Simulation summary

formula; space group; system; functional; remark; result
the reaction ScCl3* → ScCl2* + Cl* on Al/Sc-terminated Al3Sc(111) precovered with 8.6 CH3 per nm²; -; 1.16 nm² cell; RPBE//rev-vdW-DF2; "only an estimate, as no saddle converged; it binds differently on the clean surface"; change in apparent activation energy relative to the clean surface, both measured from the gas phase 2.78 eV
non-crystalline Zn2SiO4; -; reaction Si-O + NH3 → Si-NH2 + H-O of one molecule with one Si-O bond, at one 1.65 Å bond picked for a low product, with the attacked Si bonded to 4 O, and the leaving O to 1 Si and 2 Zn at angles of 119° and 123° to the bond; PBE0-D3(BJ) on r2SCAN+rVV10 geometries; "the same calculation in r2SCAN+rVV10 missed its lab check on reaction energies; a learned potential made the glass; other bonds change too; the search is unsure in glasses with a metal"; net reaction energy E_rxn (reference: molecule in vacuum and empty glass matrix, negative values favorable) -0.32 eV
ligand redistribution NbI5(g) + Al(C2H5)3(g) → Nb(C2H5)I4(g) + Al(C2H5)2I(g); -; -; transition-state theory with Eckart tunneling on ωB97M-V//ωB97X-D3(BJ); "not checked against measurements; one step's saddle wasn't found in DFT; overstated, as the saddle lies below the reactants"; "decadic logarithm of the fraction of reactive collisions in the infinite-pressure limit at 100 °C -3.4; decadic logarithm of the fraction of reactive collisions in the infinite-pressure limit at 200 °C -4.2; decadic logarithm of the fraction of reactive collisions in the infinite-pressure limit at 300 °C -4.7; decadic logarithm of the fraction of reactive collisions in the infinite-pressure limit at 400 °C -5.0"
β-Si3N4(0001) surface with 6.0 NH2/nm² and 6.0 NH/nm²; -; reaction N-H* + InCp → N-In* + CpH (first ligand exchange), 1.50 nm² cell; rev-vdW-DF2//r2SCAN+rVV10; r2SCAN+rVV10 missed its lab check on barriers; "activation energy E_a measured from the adsorbed state 1.12 eV; transition-state energy relative to the separated reactants 0.74 eV; transition-state energy relative to the adsorbed products 0.25 eV; overall kinetic barrier (largest E_later − E_earlier over all pairs of states, counting desorption) 1.27 eV"
the reaction Ti(N(CH3)2)2Cl2* → Ti(CH3NCH2)(N(CH3)2)Cl2* + H* on Si-terminated C54-TiSi2(111) precovered with 8.8 Si per nm²; -; 1.36 nm² cell; rev-vdW-DF2; this method missed its lab check on clean surfaces' barriers; "reaction barrier measured from the adsorbed reactant 0.97 eV; transition-state energy referenced to the vapour-phase reactant 0.10 eV"
InN (0001) growth surface, 2×2, with N adatoms and H surface coverage; -; reaction CH3(g) + H* → CH4(g) (abstraction by a radical) at a surface N adatom, 1.30 nm² cell; transition-state theory on rev-vdW-DF2//r2SCAN+rVV10; "r2SCAN+rVV10 missed its lab check on barriers; a higher saddle may lie on the way; the barrier may be largely the molecule's release from another site"; "log10 r (r in s⁻¹ per free site), from the gas phase at 1 Torr and 400 °C 3.2; log10 r (r in s⁻¹ per free site), from the gas phase at 1 Torr and 550 °C 3.3; log10 r (r in s⁻¹ per free site), from the gas phase at 1 Torr and 700 °C 3.5"
O vacancy near the interface of HfO2/SiO2 on Si(001) (model 2); -; 3.7 Å into the amorphous HfO2 from interface 3, the second interface of SiO2 with HfO2, at a site bonded to 3 Hf; DFT-HSE06; "one site in one model; a metastable level; this method missed its lab check"; "(+1/0) charge transition level above the Si VBM 1.12 eV; trap level depth E_c − E_t for the +1/0 transition, relative to E_c of silicon 0.01 eV; +1/0 CTL referenced to the VBM of amorphous HfO2 4.14 eV; (+1/0) charge transition level below the CBM of amorphous HfO2 1.42 eV; +1/0 CTL referenced to the VBM of amorphous SiO2 4.70 eV; (+1/0) charge transition level below the CBM of amorphous SiO2 2.77 eV"
amorphous In-Ga-Zn oxide (In:Ga:Zn = 1:3:2); -; "O atom (bonded to 2 In and 2 Ga; 2.42 Å from the defect) at an O vacancy (charge +2; the missing O was bonded to 1 In, 2 Ga and 1 Zn; nearest metals In at 2.1 Å, Zn at 2.3 Å, Ga at 2.4 Å, Ga at 2.4 Å and In at 2.8 Å)"; DFT-r2SCAN; "such values missed their lab check; a learned potential made the glass"; "¹⁷O quadrupolar coupling constant C_Q -2.79 MHz; quadrupolar asymmetry 0.75"
SiH2Cl2* → SiHCl2* + H* on I-precovered, Si-terminated Mo3Si(110) (5.9 I/nm²); -; 1.35 nm² cell; rev-vdW-DF2; "this method missed its lab check on clean surfaces' barriers; any barrier to entering the layer is left out"; transition-state energy referenced to the vapour-phase reactant 0.77 eV
the aqueous cleavage of the Si-Ge bond of SiF3-GeH3 (a cluster model of SiGe) by water; -; 3 further explicit waters, in pure water, associative path; ωB97M-V/C-PCM//B3LYP-D4; this method missed its lab check; Gibbs free energy of the product complex relative to the separated reactants at 25 °C -77.4 kJ mol⁻¹
ferroelectric o-phase (Pca21) ZrO2 (001) layer between two grounded W-terminated WN (0001) contacts; -; 8 cation planes thick, NiAs-type WN strained to fit the film, abrupt single-domain model, polarization counted from cubic fluorite; RPBE on r2SCAN+rVV10 geometries; "the same calculation in r2SCAN+rVV10 missed its lab check; the electrode is strained by up to 6.8%; includes any change in the interface's bonding"; n-type Schottky barrier for P away from the electrode relative to P toward it -0.22 eV
amorphous Ga2O3 (a-Ga2O3); -; "O atom (bonded to 3 Ga; 2.23 Å from the defect) at interstitial H (charge -1; as H on metal; nearest metals Ga at 1.7 Å, Ga at 1.8 Å, Ga at 2.6 Å, Ga at 2.9 Å and Ga at 3.2 Å)"; LAK on r2SCAN geometries; "such values missed their lab check; a learned potential made the glass; usually not the lowest form at this charge"; ¹⁷O quadrupolar coupling constant C_Q 4.74 MHz
(111)-oriented polar orthorhombic ZrO2 (space group Pca2_1) between short-circuited (0001)-oriented ruthenium electrodes; -; 6 cation planes thick, hcp Ru strained to fit the film, abrupt single-domain model, polarization counted from cubic fluorite, with 1/2 O added and 1/2 H added for each outermost cation at its top interface; r2SCAN+rVV10; "not checked against measurements; such voltages were far off in lab checks, mostly with the wrong sign"; built-in voltage V_bi (top minus bottom electron barrier, D = 0) 0.30 V
anatase TiO2 co-doped with 1 La on Ti and 1 Cl on O sites per 16 formula units; -; lowest arrangement found, stress-free, space group P1, the ideal anatase cell's axes a ≤ b, single domain at 0 K and fixed strain; DFT (LDA); "the same calculation in r2SCAN+rVV10 missed its lab check; the cell is polar, so this may be a frozen ferroelectric's response"; "mean static dielectric constant ε_0 35.0; static dielectric constant ε_0 in the a direction 42.3; static relative permittivity along the b axis 38.4; static dielectric constant along c 24.2"
vanadium adatom on zinc (0001); -; -; r2SCAN+rVV10; this method missed its lab check on barriers; minimum activation energy for surface diffusion by hopping 0.141 eV
InGaZnO4 (amorphous, surface OH: 6.9 nm⁻²); -; "band of the bend of OH bonded to two Zn (the lower in wavenumber of 2 such; 2 modes per cell) at the reacting site after the step O-MoO2Cl* + H2O → O-MoO2(OH)* + HCl (earlier: MoO2Cl2 binds at O-H and loses Cl as HCl), 1.2 nm² cell"; DFT-PBEsol; "not checked against measurements; one small patch, and a learned potential made the glass; the product may have lower forms; rough, from few k-points"; IR band intensity per simulation cell (sum over both field directions parallel to the surface) 1100 km/mol
substitutional F on the O site in amorphous In-Zn-O (In:Zn = 5:1); -; at an O site originally bonded to Zn at 1.97 Å, Zn at 2.01 Å, In at 2.16 Å, In at 2.18 Å; DD-PBE0; "a learned potential made the glass; not checked against measurements; one site in one model"; Fermi level, counted upwards from the conduction band minimum, at which the ion takes two electrons and parts into a neutral O vacancy and a distant ion (charge +1) 1.01 eV
gas-phase silylation TS for In(CH3)3 + Si2Cl6 → In(SiCl3)(CH3)2 + SiCl3CH3; -; singlet path, step 2 of 2; ωB97X-D3(BJ); -; "Si-C bond distance (bond that forms during the reaction) 1.88 Å; silicon-carbon bond order from Mayer analysis for the bond that the reaction forms 1.09"
the aqueous cleavage of the Si-C bond of Si(OH)3-CH2Si(OH)3 (a cluster model of SiC or SiCO) by HF; -; 3 further explicit waters, etchant at 1 mol/L, associative path; LC-ωPBE-D3(BJ)/SMD//B3LYP-D4; this method missed its lab check; "ΔG‡(25 °C, largest rise from reactants or any earlier minimum) 160.5 kJ mol⁻¹; log10 of the per-bond transition state theory rate in s⁻¹ at 25 °C in 1 M etchant -15.3"
NiSi; Pnma; Pt-H pair (Pt on Ni's site and interstitial H), MnP type structure, 96-site supercell, 3.38 Å apart, sharing 1 host neighbour, H beside 3 Ni and 2 Si; RPBE on rescaled r2SCAN geometries; not checked against measurements; E_bind (> 0 attractive, < 0 repulsive) 0.025 eV
bare Ir(111); -; ordered monolayer of the phosphonic acid C12H27O3P (R-PO(OH)2 → RPO3* + H2, R = dodecyl), 4.49 molecules per nm², 2 per cell; optB88-vdW on rev-vdW-DF2 geometries; "this kind of calculation missed its lab check; such changes were mostly too negative; noisy by about 0.05 eV"; WF shift vs. uncoated substrate -1.77 eV
α-stannous oxide; -; vacancy–N complex (Vac_O–N_O), charge +1, C1 symmetry, local vibrational mode: the only one; DFT-r2SCAN; its lab check passed, but had no case like this; change in harmonic vibrational frequency on ¹⁵N labelling of the ¹⁴N atom of the defect -13.8 cm^-1
bare monoclinic HfO2(001); -; "C atom (bonded to 3 F and C; C-F 1.31 to 1.43 Å, C-C 1.54 Å) of intact adsorbed hexafluoroacetylacetone (enol), coverage 0.95 per nm²"; r2SCAN on r2SCAN+rVV10 geometries; "the surface is metastable, as it has a lower form; at best metastable, as a reacted form is lower; a bond of the surface opens"; initial-state Bader charge of C (no core hole) 1.79 e
Si adatom on the WSi2(101) surface terminated by Si atoms (bulk space group C11b); -; ideal cut, lowest-energy termination; DFT-PBEsol; "the same calculation in r2SCAN missed its lab check on pure metals' adatoms; this ideal face wouldn't be stable in equilibrium"; "migration energy E_m for motion along [010] 0.56 eV; migration barrier perpendicular to [010] 0.62 eV"
rock-salt magnesia; -; substitutional Re impurity at the Mg site (Re_Mg), charge +2, 3 unpaired electrons, no free-carrier scattering, 1e20 defects/cm³; HSE06 (partly with r2SCAN force constants) + T-matrix and Boltzmann transport; "the same calculation in r2SCAN missed its lab check on dopants that give free carriers; leaves out scattering by the defect's spin or reorientation"; LTC at 300 K with the defect modelled solely by its mass difference ΔM 42.3 W/m-K
complex of one nitrogen vacancy and 2 hydrogen atoms near the interface of Al2O3 on Al0.25Ga0.75N(0001); -; 1.5 Å into the Al0.25Ga0.75N from interface 1, the Ga face, (0001), of Al0.25Ga0.75N against Al2O3; HISS; "one site in one model; its depth differs with its charge; the same calculation in HSE06 missed its lab check"; ε(+3/+1) − E_VBM, Al0.25Ga0.75N 2.62 eV
Mo(110) (clean surface); -; "Cl atom (in Cl2W; bonded to W) of reacted WCl6 (split into Cl2W (on Mo) and 4 × Cl (on Mo)), coverage 0.89 per nm²"; r2SCAN+rVV10; other products may be lower; "chlorine–tungsten bond length 2.28 Å; height relative to the topmost heavy atom of the surface before adsorption 3.8 Å"
bare cubic TaN(100), distorted; -; In atom (bonded to 3 C, and to N of the surface) of intact adsorbed InMe3, coverage 0.65 per nm²; RPBE ΔSCF on r2SCAN+rVV10 geometries; "its lab check passed, but had no case like this; the thin slab distorts; the surface is metastable, as it has a lower form; the slab is probably too thin, so it may be 0.4 eV off; its calibration, in a metal, may not carry over; at best metastable, as a reacted form is lower"; E_B(In 3d5/2) (E_F = 0, calibrated to one experimental line) 445.07 eV
gaseous Co(CO)(NO)(N2); -; name: carbonyl(dinitrogen)(nitrosyl)cobalt; binary-encounter-Bethe (BEB) theory on G0W0 levels//ωB97X-D3(BJ); "not checked against measurements; spin-contaminated"; "electron-impact ionization rate constant (Maxwellian EEDF, T_e = 2 eV) 5.1e-16 m³/s; electron-impact ionization rate constant (Maxwellian EEDF, T_e = 3 eV) 3e-15 m³/s; electron-impact ionization rate constant (Maxwellian EEDF, T_e = 5 eV) 1.6e-14 m³/s; electron-impact ionization rate constant (Maxwellian EEDF, T_e = 10 eV) 8.1e-14 m³/s"
NiCp(NO) adsorbed on Si-terminated NiSi2(111) precovered with 2.6 N(CH3)2 per nm²; -; 1.15 nm² cell; rev-vdW-DF2; -; "nearest surface Si distance from adsorbate Ni 2.23 Å; nearest surface Si distance from adsorbate N 1.83 Å; nearest surface Ni distance from adsorbate N 2.01 Å; nearest surface Si distance from adsorbate O 1.74 Å; maximum Ni-C bond length within the adsorbate 2.17 Å; d_max(C-C) within the adsorbate 1.44 Å"
wurtzite gallium(III) nitride; -; O–Mn complex (O_N–Mn_Ga), charge +1, spin 2, about Cs symmetry, nucleus: Mn with 3 N at 1.93 to 1.94 Å and 1 O at 2.15 Å, part of the defect and with the most spin; PBEsol on HSE06 geometries; -; site spin magnetisation (Voronoi-cell integration) 3.601 electrons
Al(N(CH3)2)3I adsorbed on Al-terminated D023-ZrAl3(110); -; -; rev-vdW-DF2; -; "adsorbate net charge from Bader charge analysis -0.96 e; change in work function due to adsorption of one adsorbate per 2.45 nm² -0.31 eV; maximum harmonic vibrational wavenumber of the adsorbate 3025 cm^-1"